At the HSE06 hybrid DFT level, an extra carbon atom in an interstitial position near the SiO2/SiC(11-20) boundary (4H polytype) (in SiO2 (amorphous), d = 0.9 Å from interface 1, bonded neighbours 1 C + 2 Si and 1 C + 2 Si in charge states +2 and -2, respectively) (remark: one site in one model; includes a wider rearrangement of the stack; the defect moves or rebonds away from this site; this method missed its lab check; includes rebonding) shows a vertical 0-to--1 level measured from the valence band maximum of 4H-SiC of 3.56 eV, a reorganization energy in the final charge state, q = 0 → -1 of 1.14 eV, a vertical -1-to-0 level measured from the valence band maximum of 4H-SiC of 0.28 eV, a reorganization energy in the final charge state, q = -1 → 0 of 2.15 eV and a configuration-coordinate difference ΔQ between the 0 and -1 charge states of 11.9 amu^½ Å.